Simulation summary

- orthorhombic TiV$_2$Co$_6$Sn$_3$ (space group Immm, orthorhombic), at 4 GPa: GGA-PBEsol cell volume per atom 13.0 A^3/atom
- tetragonal Rb$_3$KSe$_2$ (space group P$\bar{4}$m2, tetragonal), on the lattice of Rb3KS2: HSE06 hybrid DFT mean nearest-neighbour distance 3.327 Å, ⟨d$_{NN}$⟩ (Se site, 8-fold coordination) 3.335 Å
- monoclinic Cd$_3$PbSn$_2$S$_6$ (space group Pm, monoclinic): HSE06 hybrid DFT conduction-band effective mass 0.32 mₑ
- tetragonal Ti$_2$Rh (space group I4/mmm, tetragonal), -3.6% biaxial strain in the (001) plane: AM05 (remark: doubtful: the average over energy may be far from the value at the Fermi level itself, and can even change the other way) electronic density of states near the Fermi level (within about 0.2 eV) 0.441 states/eV per atom
- tetragonal TaV$_2$N$_3$ (space group P4/mmm, tetragonal), on the lattice of TaNb2N3: MACE-MPA-0 (machine-learned potential) softest optical mode frequency at q = 0 (negative if unstable) -247.9 1/cm
- rhombohedral MgY$_2$GeO$_6$ (space group R$\bar{3}$, rhombohedral): GGA-PBEsol conduction-band effective mass 0.52 mₑ
- SnGeCO6 (space group P312): revPBE0 cell volume per atom 9.0 A^3/atom
- monoclinic Mg$_2$SiGeO$_6$ (space group C2/m, monoclinic): DFT-LDA (remark: doubtful: it includes the strain energy of another functional's geometry) enthalpy of formation -2.70 eV/atom
- rhombohedral BiAlO$_3$, +0.8% biaxial strain in the (11-20) plane: optB88-vdW energy difference ΔE with respect to the unstrained lattice 1.170 meV atom⁻¹, half-trace of the in-plane stress tensor (compression negative) 2.024 GPa
- MgZnSeTe (space group R3m), -0.8% biaxial strain in the (0001) plane: GGA-PBEsol energy difference ΔE with respect to the unstrained lattice 1.276 meV atom⁻¹, half-trace of the in-plane stress tensor (compression negative) -0.779 GPa
- triclinic MgZn$_4$S$_4$Te (space group P1, triclinic): r2SCAN meta-GGA density 4.127 g/cm³, mean nearest-neighbour distance 2.379 Å, cell length a 5.593 Å, length of lattice vector b 6.805 Å, lattice parameter c 6.850 Å, average distance from Zn to its 4 nearest neighbors 2.402 Å
- cubic TaMnIrAl (space group F$\bar{4}$3m, cubic), +1.5% uniaxial strain along [111], other dimensions held: optPBE-vdW (remark: without LO-TO splitting) highest optical phonon frequency at Γ 295 1/cm
- orthorhombic ScSbO$_4$ (space group Cmmm, orthorhombic), -1% biaxial strain in the (010) plane: PBEsol on HSE06 bands + SOC directionally averaged electron mobility at 300 K 203.4 cm²/(V s), μ$_n$ (∥ strain plane, avg., 300 K) 240.8 cm²/(V s), electron mobility μ$_⊥$ (perpendicular to the strained plane, T = 300 K) 128.6 cm²/(V s)
- cubic RhPSe (space group P2$_1$3, cubic): r2SCAN meta-GGA Voigt–Reuss–Hill shear modulus 104.5 GPa, Young's modulus (Voigt–Reuss–Hill average) 257.1 GPa, c$_{11}$ 346.1 GPa, c$_{12}$ 65.21 GPa, c$_{44}$ 85.62 GPa
- rhombohedral Ir$_4$Ni (space group R$\bar{3}$m, rhombohedral), -3% biaxial strain in the (0001) plane: r2SCAN+rVV10 cell volume per atom 12.9 A^3/atom
- rhombohedral In$_5$As$_4$Sb (space group R3m, rhombohedral), at 2 GPa: GAM (remark: without LO-TO splitting) highest optical phonon frequency at Γ 209 1/cm
- Mg3NCl2I (space group Pm): HSE06 hybrid DFT conduction-band effective mass 0.32 mₑ
- Y3CuSnS7 (space group P63): GGA-PBEsol (remark: without LO-TO splitting) highest optical phonon frequency at Γ 387 1/cm
- Ga4Al2BAs7 (space group R3m): PET-OMAD-S (machine-learned potential) (remark: without LO-TO splitting) highest optical phonon frequency at Γ 620 1/cm
- monoclinic In$_3$AlTe$_6$ (space group Cm, monoclinic): rVV10 cell volume per atom 33.9 A^3/atom
- trigonal Cd$_2$SiO$_4$ (space group P$\bar{3}$m1, trigonal), on the lattice of Zn2SiO4: SOGGA computed VBM–CBM gap 2.12 eV
- tetragonal MgLaY (space group I4mm, tetragonal): r2SCAN meta-GGA (remark: without LO-TO splitting) highest optical phonon frequency at Γ 220 1/cm
- cubic Ba$_2$ScSnO$_6$ (space group Fm$\bar{3}$m, cubic): PET-OMAD-S (machine-learned potential) cell volume per atom 14.2 A^3/atom
- rhombohedral KYS$_2$ (space group R$\bar{3}$m, rhombohedral), +2% biaxial strain in the (11-20) plane, other dimensions held: r2SCAN meta-GGA static dielectric constant ε$_0$ 11.7